Calculated properties

tetragonal MgPbO2 in P4/nmm, (100)-oriented surface, 6.0 Å film; HSE06@PBE; E_vac − E_VBM 5.47 eV